Ta$_3$Ni$_2$ (I4/mmm, No. 139) by DFT-r2SCAN -> lattice parameter along the a axis 3.154 angstrom, length of lattice vector c 15.13 angstrom
Fe$_6$Co$_4$PdNi (P2/m, No. 10), neutral N interstitial (N$_{i}$), 24-atom cell by DFT-PBEsol -> N(E) within ~0.4 eV of E$_F$ 0.962 states/eV per atom, spin polarization around the Fermi energy -54.29 %, total spin moment m$_s$ of the cell 45.55 Bohr magnetons, largest local spin magnetic moment μ$_{spin}$ 2.785 Bohr magnetons
MgCd$_2$Zn$_3$Se$_6$ (Cm, No. 8), neutral O interstitial (O$_{i}$), 36-atom cell, from the pure elements by r2SCAN+rVV10 (remark: doubtful: it includes the strain energy of another functional's geometry) -> formation energy E$_f$ -0.39 eV
AuAg$_3$ (Cmcm, No. 63) by DFT-HSE06 (remark: doubtful: it includes the strain energy of another functional's geometry) -> E$_{form}$ -0.03 eV/atom
CoPt2Ni (I4/mmm), (100) surface, 9.4 Å film by DFT (LDA) -> work function 5.59 eV
Mn$_3$Re$_3$Cd$_2$Ge$_4$ (Cmmm, No. 65) by DFT-r2SCAN -> average nearest-neighbor distance around Re (CN = 10) 2.684 angstrom
ThCuAsO (P4/nmm, No. 129) by DFT-r2SCAN -> N(E) within ~0.4 eV of E$_F$ 0.044 states/eV per atom
Al$_5$P$_2$AsSb$_2$ (Imm2, No. 44), (100) surface, 8.2 Å film by optB86b-vdW -> computed min. direct gap 1.153 eV
MgCu$_9$In$_2$ (C2/m, No. 12), neutral antisite In on the Cu sublattice (InCu) (site 3 of 3), 36-atom cell by BEEF-vdW -> N(E) within ~0.4 eV of E$_F$ 0.359 states/eV per atom
SnSi$_3$CGe$_3$ (Pmm2, No. 25), neutral antisite Ge on the Sn sublattice (GeSn), 32-atom cell, from the pure elements by DFT-PBEsol -> formation energy E$_f$ -0.34 eV
Ga$_3$PAsSb (Pmn2$_1$, No. 31), neutral antisite As on the P sublattice (AsP), 24-atom cell by DFT-HSE06 -> computed largest energy gap near the Fermi level 0.917 eV, computed energy gap between occupied and unoccupied states 0.917 eV
Sr$_2$Cu (Pnma, No. 62) by DFT-r2SCAN -> lattice parameter along the a axis 6.861 angstrom, unit cell dimension b 4.335 angstrom, length of lattice vector c 15.60 angstrom, density 3.419 g/cc, average nearest-neighbour interatomic distance 2.912 angstrom, shortest interatomic distance 2.468 angstrom
Fe$_2$Pt, (001) film, about 11 Å thick by DFT-HSE06 -> N(E) within ~0.2 eV of E$_F$ 0.318 states/eV per atom, spin polarization around the Fermi energy -23.99 %, largest local spin magnetic moment μ$_{spin}$ 3.450 Bohr magnetons
SnMoSe3Te (Pm), sheet, 2 layers by rev-vdW-DF2 -> N(E) within ~0.2 eV of E$_F$ 0.442 states/eV per atom
Mg5LaAg4 (P4/mmm) by DFT-r2SCAN -> lattice parameter along the a axis 3.310 angstrom, length of lattice vector c 18.58 angstrom
BaPd2Ga (R-3m), (11-20) surface, 4.4 Å film by optPBE-vdW -> work function 3.73 eV